{"compound": "Na3AuH4O4", "space_group": "Cm, no. 8", "method": "DFT-r2SCAN", "remark": "doubtful: it includes the strain energy of another functional's geometry", "formation energy [eV per atom]": -1.11}
{"compound": "Pb2HfTiO6", "space_group": "R3m, no. 160", "method": "rSCAN", "formation energy [eV per atom]": -2.74}
{"compound": "ScAlO3", "space_group": "I4/mcm, no. 140", "method": "DFT-PBE", "formation energy [eV per atom]": -3.08}
{"compound": "Co4Pd", "space_group": "Cmcm, no. 63", "method": "DFT-PBE", "formation energy [eV per atom]": 0.02}
{"compound": "WMoSTe3", "space_group": "P3m1, no. 156", "method": "DFT (LDA)", "remark": "doubtful: it includes the strain energy of another functional's geometry", "formation energy [eV per atom]": -0.35}
{"compound": "Ti2PtCo", "space_group": "P4/mmm", "method": "DFT-PBEsol", "formation energy [eV per atom]": -0.58}
{"compound": "CuPt-ordered AlGaAs2", "space_group": "R3m", "method": "SevenNet-0+D3(BJ) (machine-learned potential)", "formation energy [eV per atom]": -0.38}
{"compound": "CaPbTi2O6", "space_group": "Pmm2, no. 25", "method": "DFT-PBEsol", "remark": "doubtful: it includes the strain energy of another functional's geometry", "formation energy [eV per atom]": -2.76}
{"compound": "Ca2Mg4SbBi3", "space_group": "Cm", "method": "DFT-PBE", "formation energy [eV per atom]": -0.59}
{"compound": "Ge3Si5", "space_group": "Amm2, no. 38", "method": "PET-MAD-S 1.6 (machine-learned potential)", "formation energy [eV per atom]": 0.00}
{"compound": "FePdB", "space_group": "Cm", "method": "MACE-MPA-0 (machine-learned potential)", "formation energy [eV per atom]": -0.08}
{"compound": "AlGa3O6", "space_group": "R-3", "method": "MACE-MPA-0 (machine-learned potential)", "formation energy [eV per atom]": -2.28}
{"compound": "SnGeSi3", "space_group": "R3m, no. 160", "method": "DFT-PBE", "formation energy [eV per atom]": 0.12}
{"compound": "Al2PSb", "space_group": "R3m, no. 160", "method": "DFT-PBEsol", "formation energy [eV per atom]": -0.27}
{"compound": "PbCaSn2O6", "space_group": "P4/mmm", "method": "DFT-PBE", "formation energy [eV per atom]": -1.75}
{"compound": "RuNiGe2", "space_group": "Pmc2_1, no. 26", "method": "DFT-r2SCAN", "formation energy [eV per atom]": -0.28}